Simulation summary

Crystal & Symmetry & System & Theory & Remark & Result \\
\hline
P21/c HfO2 with 3.12% of the cations replaced by Si and 3.12% by Ce & - & stress-free, one quasi-random Hf30SiCeO64 cell & r2SCAN meta-GGA & not checked against measurements & shortest edge length of the pseudo-cubic unit cell 5.120 Å; second-longest pseudocubic lattice parameter 5.153 Å; pseudocubic long-axis length 5.339 Å \\
regular Hf-O bond near the interface of HfO2 on GaAs(110) & - & 1.8 Å into the amorphous HfO2 from interface 1, the upper (110) face of GaAs against HfO2, total charge 0, reaction: Hf-O + H2 → Hf-H + H-O & HSE06 hybrid DFT & one path at one site in one model; the reactants have a lower arrangement; not checked against measurements & forward activation energy 1.03 eV \\
clean h-La2O3(0001) surface & - & ordered monolayer of the amine C12H27N (R-NH2 → RNH2*, R = dodecyl), 4.99 molecules per nm², 2 per cell & rev-vdW-DF2 & this kind of calculation missed its lab check; such changes were mostly too negative & ΔΦ (vacuum level shift, no band bending) -1.42 eV \\
vacancy of O at the head-to-tail 90° domain wall on (011) in polar orthorhombic (Pca21) HfO2 & - & a twin that exchanges b and c, by the operation (a,c,b), charge 0, defect at (0.25, 0.75, 0.25) of the non-polar parent's cell, O site 3-fold in one domain and 4-fold in the other, one defect per 74 Å² of wall, wall moving with oxygen staying in its cation tetrahedron & r2SCAN on r2SCAN+rVV10 geometries & not checked against measurements; the wall slides freely from some places & highest overall energy barrier for domain-wall motion past the defect in the easier direction 0.304 eV; overall barrier to wall passage through the defect, higher-barrier direction 0.583 eV \\
nitrogen on the silicon site near the SiO2/silicon(001) interface & - & 8.9 Å into the Si from interface 1, at a site bonded to 4 Si & HSE06 hybrid DFT & one site in one model & net spin polarization N↑ − N↓ in charge state +1 0.00 μB; nearest-neighbor distance of the N atom, to Si, charge state +1 1.995 Å; intrinsic atomic orbital charge, N atom, q = +1 -0.79 e \\
Au(111) + 3.4 Cl/nm² (adsorbed on the bare surface) & - & 0.87 nm² cell & r2SCAN+rVV10 & from a provisional projection & mean ICOHP per Cl–Au bond for Cl adsorbed in an fcc hollow and coordinated to 3 Au -0.94 eV; average ICOBI-derived bond order between an added Cl atom in an fcc hollow and its 3 bonded Au neighbors 0.16 \\
c-BN & - & V_N-Si_B, charge -1, spin 1/2, about C1 symmetry, nucleus: B with 3 N at 1.54 to 1.62 Å and 1 Si at 2.00 Å, 2.72 Å from the atom with the most spin & HSE06 hybrid DFT & in a test radical the isotropic part was over 25% off the all-electron value & isotropic hyperfine parameter a for ¹¹B 30.9 MHz; ¹¹B anisotropic hyperfine constant b (A∥ = a + 2b) 4.93 MHz \\
GaAs & No. 216 & Mn substituting for Ga at the (111) coherent twin boundary, a rotation twin, charge -1, relative to its site in the bulk on the polar fault's lower-energy side & PBEsol on rescaled r2SCAN geometries (VASP) & not checked against measurements; uncertain by about 0.005 eV from the potential step across the fault & site energy at 1.2 Å from the fault center toward the anion face (hexagonal stacking) -0.015 eV; E_seg (cubic stacking, 2.0 Å from the fault midplane toward the cation face) 0.006 eV \\
all-amorphous HfO2-on-InGaZnO4 stack & - & Hf atom (bonded to 5 O at 1.94 to 2.12 Å; 2.4 Å from the defect's centre; 1.2 Å into the amorphous HfO2 from the interface) at an O vacancy (charge +2; 1.8 Å into the amorphous HfO2 from the interface) in a stack & PBEsol ΔSCF on HSE06 geometries & atoms' shifts narrowly missed their lab check; one small model of the interface; the frozen core made Hf's shifts 21% too large in test molecules & ΔBE(Hf 4f) vs. the interior mean of defect-free amorphous HfO2 0.52 eV; Hf 4f ΔBE (initial-state part, ref. mean BE inside a-HfO2 without the defect) 0.45 eV; final-state contribution to the Hf 4f core-level shift relative to the mean line inside defect-free amorphous HfO2 0.07 eV \\
magnesium-doped wurtzite BeO (8.33% of cation sites) & - & stress-free, one quasi-random Be44Mg4O48 cell, uniform polarization reversal through the layered hexagonal structure & HSE06 on r2SCAN+rVV10 geometries & not checked against measurements & transition-state energy for polarization switching, relative to the initial polar state 249.2 meV per formula unit \\
initially bare Ir(100), after adsorbing 3.4 Cl per nm² & - & reaction 1/2 Cl2(g) → Cl(surface), 1.18 nm² cell & rev-vdW-DF2//r2SCAN+rVV10 & r2SCAN+rVV10 missed its lab check & average reaction energy from zero to this coverage -2.07 eV; ΔEr averaged over the coverage interval starting at 0.9 nm⁻² and ending at this coverage -2.07 eV \\
reaction Rh(Me-amd)(CO)2* → Rh(CO)2* + Me-amd* on Rh(111) precovered with 5.1 C2H5 per nm² & - & 1.57 nm² cell, Me-amd: N,N'-dimethylacetamidinate & RPBE//rev-vdW-DF2 & a ligand is bound by another atom than usual; no saddle, and the path may rise further; the reactant is unbound in this method, so this means little & activation energy along the proposed path, from the adsorbed reactant 2.04 eV \\
α-Ga2O3 (R-3c) doped with Sb on 1.56% of the Ga sites (6.5×10²⁰ cm⁻³) & - & periodic array of neutral dopants, at the undoped r2SCAN lattice, no spin-orbit coupling & LAK on r2SCAN geometries & not checked against measurements; the conduction band edge is ill-defined & change in energy on doping of the lowest level arising from the conduction band edge splitting -1.238 eV; spectral weight of the lowest level of the split conduction band edge 20 %; energy shift on doping of the second-lowest component of the split conduction band minimum 0.222 eV; unfolded spectral weight of the second-lowest component of the split conduction band minimum 79 % \\
clean Ge(111)-(2×2) with adatoms & - & reaction SiHCl3(g) → SiCl3* + H* (dissociative adsorption; SiCl3 goes to the Ge rest atom and H to the Ge adatom) at an adatom and the nearest rest atom (bare Ge and bare Ge), 1.66 nm² cell & rev-vdW-DF2//r2SCAN+rVV10 & not checked against measurements & adsorption energy prior to reaction, negative for binding -0.39 eV; energy of the product relative to the separated reactants -0.18 eV; best-site reaction energy, separated reactants to product (best of the sites found) -0.65 eV \\
MgO & Fm-3m & Na on Mg's site next to interstitial H, charge -1, spin 1/2, about C3v symmetry, nucleus: O with 1 H at 2.00 Å and 6 Mg at 2.05 to 2.19 Å, 2.0 Å from the atom with the most spin & DD-PBE0 on HSE06 geometries & this charge is never the stable one & Fermi contact hyperfine coupling a_iso of ¹⁷O -76.5 MHz; anisotropic ¹⁷O hyperfine coupling constant b (A∥ = a + 2b) -16.3 MHz; ¹⁷O quadrupole coupling constant -0.01 MHz; net unpaired spin inside the atomic Voronoi polyhedron 0.094 electrons \\
vacant N site near the interface of Si3N4 on both polar faces of Al0.25Ga0.75N & - & 3.3 Å into the Al0.25Ga0.75N from interface 2, the N face, (000-1), of Al0.25Ga0.75N against Si3N4, total charge +2, reaction: H in the N vacancy → the vacancy + H on a nearby anion & HISS & one path at one site in one model; not checked against measurements & reaction energy, ΔE -0.45 eV \\
gaseous SbF3 & - & name: antimony trifluoride & binary-encounter-Bethe (BEB) theory on G0W0 levels//ωB97X-D3(BJ) & not checked against measurements & 15 eV total electron ionisation (EI) cross-section 0.156 Å²; 20 eV total electron ionisation (EI) cross-section 1.33 Å²; 30 eV total electron ionisation (EI) cross-section 3.56 Å²; 50 eV total electron ionisation (EI) cross-section 5.82 Å²; 70 eV total electron ionisation (EI) cross-section 6.69 Å²; 100 eV total electron ionisation (EI) cross-section 7.02 Å² \\
clean (010)-oriented NiSi surface (Pnma convention, b shorter than a and c) & - & surface Si atom (bonded to 4 Ni, and to F of the adsorbate; 0.1 Å below the adsorbate-free surface's top heavy atom) beside intact adsorbed TaF5, coverage 0.89 per nm² & r2SCAN on r2SCAN+rVV10 geometries & the thin slab distorts; the surface is metastable, as it has a lower form; partly dissociated, with a bond stretched by over 18%; at best metastable, as a reacted form is lower & Si Bader charge (ground state) 0.98 e; Bader charge on Si in the core-hole state, including the charge of the hole 0.33 e \\
freestanding (001)-oriented ZrO2 thin film 6 cation layers thick, cut from the ferroelectric orthorhombic Pca2_1 phase & - & polar axis c, 1×2 cell, with 2 × (OH⁻ added on the positive face and H⁺ added on the negative face), doped with 1 Ba for Zr and 1 O vacancy per 53 Å² cell, dopants in the outermost cation layer at the polarization's negative face & r2SCAN on r2SCAN+rVV10 geometries & not checked against measurements; includes a lasting rearrangement of the host & Ba solution energy with rock-salt BaO as the Ba source and monoclinic ZrO2 as the sink -2.008 eV per Ba \\
beta-Si3N4 & - & Ti_Si-P_Si, charge -2, spin 1/2, about C1 symmetry, nucleus: N with 1 P at 1.66 Å, 1 Si at 1.69 Å and 1 Ti at 1.94 Å, 1.94 Å from the atom with the most spin & DD-PBE0 on HSE06 geometries & - & isotropic ¹⁴N hfcc -4.83 MHz; ¹⁴N dipolar HFCC A_dip (A∥ = A_iso + 2A_dip) -0.63 MHz; CQ(¹⁴N) 2.31 MHz; net unpaired spin inside the atomic Voronoi polyhedron 0.017 electrons \\
reaction SiCl4* → SiCl3* + Cl* on Si-terminated PtSi(011) (axes b < a < c) precovered with 3.8 CH3 per nm² & - & 1.58 nm² cell & harmonic transition-state theory on optB88-vdW//rev-vdW-DF2 & the same calculation in rev-vdW-DF2 missed its lab check on clean surfaces' barriers; the saddle is mainly another motion than the bond's breaking; may be too fast, as any rise to the separated fragments isn't counted & log10 of the forward rate constant in s⁻¹ at 200 °C 7.6; log10 of the forward rate constant in s⁻¹ at 300 °C 8.4; log10 of the forward rate constant in s⁻¹ at 400 °C 9.0; log10 γ (reaction probability per gas-phase collision with the surface, no blocking by the layer, 300 °C) -2.5 \\
4H-SiC & P63mc & Be on Si's site next to P on C's site, 4H polytype, charge -1, on the Si site with 4 C at 1.89 to 1.90 Å and the C site with 4 Si at 1.89 Å & r2SCAN meta-GGA & such values missed their lab check & C 1s ΔBE (initial state, defective minus perfect crystal, 3-atom average at 2.3 Å from the defect center) -1.28 eV \\
one Pb adatom on free-standing monolayer 1T-PtSe2 with one Pt vacancy & - & - & rev-vdW-DF2 on r2SCAN+rVV10 geometries & the same calculation in r2SCAN+rVV10 missed its lab check; the atom pulls one of the sheet's from its place & energy at the penetration transition state, referenced to the free atom -2.49 eV; saddle-point energy for permeation through the sheet, relative to an adatom on the pristine sheet -0.83 eV \\
amorphous Al3O3N & - & one Kr atom, at one cell's lowest site, centred 2.11 Å from the nearest atom of the undisturbed glass, closest contact Kr to O 2.55 Å, at rest & r2SCAN+rVV10 & a learned potential made the glass & guest harm. vib. freq. (highest, glass fixed) 230 1/cm; 2nd highest harmonic frequency of the guest (host atoms fixed) 120 1/cm; 3rd highest harmonic normal-mode frequency of the gas species with the glass network fixed 80 1/cm \\